First-principles data

self-trapped holes (a peroxide at charge +2) in amorphous Ga-Zn oxide (Ga:Zn = 1:1), on atoms within a few Å of an O site at the top of the valence band, originally bonded to Ga at 1.99 Å, Zn at 2.00 Å, Zn at 2.04 Å, Ga at 2.05 Å, Fermi level at the conduction band minimum, against the perfect film / HISS (remark: a learned potential made the glass; not checked against measurements, and a related check on crystals missed; one site in one model) / formation energy of the defect in the +2 charge state 5.14 eV
wurtzite GaN, pair made of P at the N position and a N vacancy defect, net magnetization 0 μB (q = +3), 1 μB (q = +2) / r2SCAN meta-GGA (remark: one charge is never the lowest (negative U); one charge would lose its carrier to a band; such values missed their lab check) / 0 K emission peak width (FWHM) for capture of a CBM electron by the +3 charge state 0.39 eV
a free-standing (100) film of 6 cation layers cut from antipolar orthorhombic (Pbca) HfO2, indexed on a 10.0 × 5.2 × 5.0 Å cell, with 3 H2O taken up on each face per 26 Å² cell / r2SCAN+rVV10 (remark: not checked against measurements; the bare film is only metastable; some molecules are loosely bound and turn easily; sensitive to the arrangement of H) / ionisation potential shift relative to the clean slab (measured from the bulk valence band maximum, averaged over the two faces) -0.09 eV
TiN(111) with a full monolayer of NH in the next-layer N positions, reaction N-H* + Ta(NMe2)5 → N-Ta(NMe2)4* + HNMe2 (first ligand exchange), slab model with a 0.93 nm² lateral cell / r2SCAN+rVV10 (remark: this method missed its lab check on barriers; crowded by its periodic images; the path was followed in a higher electronic state) / activation energy from the adsorbed state 1.94 eV / relative energy of the transition state (zero = separated reactants) 0.99 eV / E_a,rev (from an intermediate) 0.18 eV
SiO2 on Si(110), O atom (bonded to 2 Si at 1.62 Å with an angle of 132°; 3.3 Å from the defect's centre; 2.5 Å into the amorphous SiO2 from the interface) at a Si dangling bond (backed by three Si, a centre of the Pb family) with added F (charge 0; 0.1 Å into the Si from the interface) in a stack / HSE06 ΔSCF (remark: atoms' shifts narrowly missed their lab check; one small model of the interface) / XPS binding-energy shift of O 1s from the same atom's defect-free value -0.08 eV
Hf0.5Zr0.5O2 with the monoclinic P21/c structure, N incorporated on 3.12% of anion sites, O-site vacancies (1.56%) providing charge compensation, epitaxially strained to the (001) plane of the polar phase at -2% biaxial strain, in its own lowest-energy orientation, single Hf16Zr16O61N2 SQS / r2SCAN+rVV10 / average effective coordination number of N 3.8 / mean bond length at N sites 2.118 Å
N(CH3)2-elimination step of adsorbed Mo((CH3)3CN)2(N(CH3)2)2 on Mo(321) at an B areal density of 16.2 nm⁻², yielding Mo((CH3)3CN)2(N(CH3)2)* and N(CH3)2*, slab area 1.67 × 10⁻¹⁴ cm² per cell / r2SCAN+rVV10//rev-vdW-DF2 (remark: the same calculation in rev-vdW-DF2 missed its lab check on clean surfaces' barriers; an adsorbed state may be short-lived) / transition-state energy relative to the adsorbed reactant 0.21 eV
fluorinated rutile SnO2(110), with 9.3 F per nm², reaction Sn(SCH3)* + F* + CH3SH(g) → Sn(SCH3)2* + HF(g) at a top Sn atom (originally bonded to 5 O and 1 F), 1.29 nm² cell / HSE06-D3(BJ)//r2SCAN+rVV10 (remark: not checked against measurements; a state may be metastable; a structure isn't fully relaxed; its electronic state is in doubt; sensitive to the slab's thickness) / ligand-uptake reaction energy 1.79 eV
MoN (Pnma), K on Mo's site, rich limits set by the pure elements or spontaneous vacancies, ignoring other compounds / RPBE on r2SCAN geometries (remark: not checked against measurements; the perfect host can distort, which makes this less sure) / K impurity formation energy in the Mo-rich limit, referenced to bulk K 4.27 eV / K impurity formation energy in the N-rich limit, referenced to bulk K 3.83 eV
the gas-phase dissociation Zr(SMe)4⁺ → Zr(SMe)3 + SMe⁺ (rearranged) / ωB97M-V//ωB97X-D3(BJ) (remark: not checked against measurements) / 0 K dissociation energy 3.37 eV
Nb4N3 (I4/mmm), Si migration by the vacancy mechanism, on Nb's site, paired with a vacancy of Nb / r2SCAN meta-GGA (remark: not checked against measurements) / vacancy–solute binding energy, positive for attraction 0.60 eV
diamond cubic Si, pair made of substitutional Te and a C interstitial, net magnetization 1 μB (q = +1), 0 μB (q = 0) / r2SCAN meta-GGA (remark: such barriers missed their lab check, and real ones can be far lower) / classical barrier to electron trapping by the defect in charge state +1, from configuration-coordinate curves 0.72 eV / ΔE_b for e⁻ capture (Marcus), initial charge state +1 0.36 eV / activation barrier for capture of a hole at charge 0, Marcus model 0.24 eV
a single Zr adatom at a close-packed step of W(110) / r2SCAN+rVV10 (remark: the slab's magnetism may be an artefact) / nearest-neighbour distance to W at the foot of the step 2.73 Å / Bader charge at the foot of the step 1.04 e / magnitude of the Hirshfeld spin moment at the step's foot 0.01 μB
amorphous SiO2 bearing 2.1 trimethylsiloxy groups and 2.1 OH groups per nm², etch step (*O)3Si(OSi(CH3)3) + HF(g) + NH3(g) → (*O)2SiF(OSi(CH3)3) + *OH + NH3(g) (HF breaking the Si-O back bond, with NH3 as the proton's relay), at the silicon atom originally bound to oxygen at 1.59, 1.61, 1.65 and 1.65 Å, with the 1.61 Å bond being cleaved, 1.45 nm² slab model / HSE06-D3(BJ)//r2SCAN+rVV10 (remark: one patch of a glass that a learned potential made; one site of one small amorphous model) / theoretical initial thin-slab band gap including surface states 6.50 eV / vacuum-referenced highest occupied eigenvalue of the slab prior to the step -7.68 eV / energy of the lowest unoccupied state of the initial slab, referenced to vacuum -1.18 eV / theoretical thin-slab E_gap incl. surface states after reaction and desorption of any volatile product 6.62 eV / vacuum-referenced energy of the slab's highest occupied state after reaction and desorption of any volatile product -7.72 eV / lowest unoccupied energy level of the slab relative to vacuum after the reaction step and removal of any gaseous product -1.10 eV
amorphous Ta2O5 with 4.7 OH per nm², C atom (in C12H29N3Ta; bonded to 3 H and C; one of 7 alike) of the adsorbed product of the step O-H* + Ta(NtBu)(NEt2)3 → O-Ta(NtBu)(NEt2)2* + HNEt2, coverage 0.79 per nm² / PBEsol ΔSCF on r2SCAN+rVV10 geometries (remark: not checked against measurements; one small patch, and a learned potential made the glass; the surface is metastable, as it has a lower form; the product may have lower forms) / core-level C 1s binding-energy shift (relative to C bonded to 3 H and C in gaseous Ta(NtBu)(NEt2)3, C-C 1.53 Å) -0.98 eV
hexagonal BN, pair made of Si at the B position and Si at the B position, at the measured lattice, charge +1, spin 1/2, about C1 symmetry, nucleus: B with 3 N at 1.43 to 1.46 Å, 2.63 Å from the atom with the most spin / HSE06 hybrid DFT (remark: in a test radical the isotropic part was over 25% off the all-electron value) / boron-11 hyperfine tensor eigenvalue closest to zero -0.43 MHz / ¹¹B principal hyperfine component A_2 (intermediate in magnitude) -1.60 MHz / ¹¹B principal hyperfine component A_zz (largest in magnitude) -2.72 MHz / core-polarization contribution to the ¹¹B isotropic hyperfine coupling constant -0.40 MHz
aqueous equilibrium [La(H2O)9]³⁺ + Br⁻ ⇌ [LaBr(H2O)7]²⁺ + 2 H2O / LC-ωPBE-D3(BJ)/SMD//B3LYP-D4 with no outer waters (remark: the same calculation in ωB97M-V/SMD missed its lab check; the method's mean absolute error on like measurements is 10.4 log units) / log₁₀ K_bind (25 °C) 2.1
monoclinic ZrO2 (P21/c), Se on O's site, charge -1, spin 1/2, on the O site with 3 Zr at a mean 2.09 Å, about C1 symmetry, nucleus: Zr with 7 O at 2.04 to 2.34 Å and 1 Se at 3.42 Å, 4.03 Å from the atom with the most spin / HSE06 hybrid DFT / net unpaired spin inside the atomic Voronoi polyhedron 0.026 electrons / l = 0 projected spin population in the atom's PAW sphere 0.002 electrons / d-orbital spin population in the atom's PAW sphere 0.019 electrons
Ir(CH2CHCH2)3* + O* → Ir(CH2CHCH2)2(CH2CCH2)* + OH* on Ir(211) predosed to 7.7 O per nm², slab area 1.82 × 10⁻¹⁴ cm² per cell / harmonic transition-state theory on r2SCAN+rVV10//rev-vdW-DF2 (remark: the same calculation in rev-vdW-DF2 missed its lab check on clean surfaces' barriers; the surface itself rearranges; the layer rearranges into a higher form than its reference, and a lower one may exist; may be too fast, as any rise to the separated fragments isn't counted) / 200 °C forward rate constant per site at unit coverages, log10(k/s⁻¹) 9.6 / 300 °C forward rate constant per site at unit coverages, log10(k/s⁻¹) 9.8 / 400 °C forward rate constant per site at unit coverages, log10(k/s⁻¹) 10.0
bixbyite In2O3, B at the In position, In site of point symmetry C2, +2 charge state, B displaced from the lattice site on relaxation / DFT (PBEsol) / d(B–O) for the 4th closest O atom among the neighbours of B and of its initial site 1.55 Å / stretching constant k(B–O) for the 4th nearest O among atoms neighboring B or its starting site 3.7 eV/Å² / d(B–O) for the 5th closest O atom among the neighbours of B and of its initial site 2.49 Å / stretching constant k(B–O) for the 5th nearest O among atoms neighboring B or its starting site 1.5 eV/Å² / d(B–O) for the 6th closest O atom among the neighbours of B and of its initial site 3.22 Å / stretching constant k(B–O) for the 6th nearest O among atoms neighboring B or its starting site -0.5 eV/Å²
TaN (No. 225), isolated 0.66 nm thick (100) slab, conduction along [011] at 300 K, 3 atomic planes thick / RPBE on rescaled r2SCAN geometries (remark: not checked against measurements) / Sharvin conductance per unit width 15.0 G₀/nm / ballistic Landauer conductance per cross-sectional area G/A 1.75 ×10¹⁵ S/m² / per-area ballistic conductance ratio (G/A)/(G/A)_bulk 1.08 / ratio of electrical conductivity to that of the bulk for a common constant relaxation time 0.781
amorphous-phase InGaZnO4, O atom (bonded to 1 In, 1 Ga and 2 Zn; 3.56 Å from the defect) at an O vacancy (charge +2; the missing O was bonded to 1 In, 1 Ga and 2 Zn; nearest metals Zn at 1.9 Å, Ga at 2.0 Å, Zn at 2.4 Å, In at 2.5 Å and Ga at 3.2 Å) / r2SCAN meta-GGA (remark: such values missed their lab check; a learned potential made the glass) / electric quadrupole coupling constant C_Q of the O-17 nucleus -1.95 MHz / electric field gradient asymmetry parameter 0.53
O vacancy with added NH near the interface of HfO2/SiO2 on Si(001) (model 2), at a depth of 0.0 Å in Si, measured from interface 1 between its upper (001) face and SiO2 / HSE06 hybrid DFT (remark: one site in one model; not checked against measurements) / binding energy with respect to a gas-phase NH radical, positive when bound, with charge q = 0 before and after 5.52 eV / energy released on binding a free NH radical, E_F at the VBM of Si 5.52 eV / passivation energy relative to a free NH radical (positive for binding), mid-gap Fermi level in Si 5.52 eV / energy released on binding a free NH radical, Fermi level at the conduction band minimum of Si 5.52 eV
Si-site Ti at the commensurate MoSi2(110)/TaN(0001) heterointerface, with tetragonal MoSi2 and Ta-terminated TaN of WC type, area per solute 0.71 nm², supercell with 4:9 surface cells, rotation angle 0.1°, in-plane strains in TaN of 2.8% and 2.5% / RPBE (remark: not checked against measurements; an idealized interface, with no sites tried inside the TaN) / solute binding energy at the most stable site relative to a substitutional site in bulk MoSi2, negative if bound -1.03 eV